free-standing (100) slab of tetragonal (P42/nmc) HfO<sub>2</sub> with 8 cation layers, Miller indices refer to a 3.6 × 3.6 × 5.2 Å cell, 1×2 supercell, clean surfaces by r2SCAN+rVV10 (remark: this method missed its lab check; it may have no barrier to the lower form; only metastable) → bulk-referenced out-of-plane strain between cation planes 1 and 2 (labeled from the higher-vacuum-level side) -16.2 %, bulk-referenced out-of-plane strain between cation planes 2 and 3 (labeled from the higher-vacuum-level side) 10.3 %, bulk-referenced out-of-plane strain between cation planes 3 and 4 (labeled from the higher-vacuum-level side) -5.2 %, bulk-referenced out-of-plane strain between cation planes 4 and 5 (labeled from the higher-vacuum-level side) 6.5 %, bulk-referenced out-of-plane strain between cation planes 5 and 6 (labeled from the higher-vacuum-level side) -8.5 %, bulk-referenced out-of-plane strain between cation planes 6 and 7 (labeled from the higher-vacuum-level side) 18.6 %
a free-standing (001) film of 6 cation layers cut from polar orthorhombic (Pca21) ZrO2, polar axis c, with 2 HF taken up on each face per 27 Å² cell, faces named by its polarization as cut by r2SCAN+rVV10 (remark: not checked against measurements; the film left that phase as it relaxed, and what it became depends on the search) → interlayer relaxation between cation layers 1 and 2 relative to the bulk (numbered from the positive polar surface) 10.2 %, interlayer relaxation between cation layers 2 and 3 relative to the bulk (numbered from the positive polar surface) -7.6 %, interlayer relaxation between cation layers 3 and 4 relative to the bulk (numbered from the positive polar surface) 10.9 %, interlayer relaxation between cation layers 4 and 5 relative to the bulk (numbered from the positive polar surface) -7.5 %, interlayer relaxation between cation layers 5 and 6 relative to the bulk (numbered from the positive polar surface) 10.1 %
free-standing (110) slab of tetragonal (P42/nmc) Hf<sub>0.5</sub>Zr<sub>0.5</sub>O<sub>2</sub> with 6 cation layers, planes indexed in a 3.6 × 3.6 × 5.2 Å lattice, alternating hafnium and zirconium planes, NH replacing oxygen at 1 site(s) per 26 Å² on each face by r2SCAN+rVV10 (remark: not checked against measurements; it may have no barrier to the lower form; only metastable) → cation interlayer relaxation Δd_1,2 vs. bulk (counted from the surface inward, top and bottom averaged) 0.8 %, cation interlayer relaxation Δd_2,3 vs. bulk (counted from the surface inward, top and bottom averaged) 1.8 %, cation interlayer relaxation Δd_3,4 vs. bulk (counted from the surface inward, top and bottom averaged) 1.2 %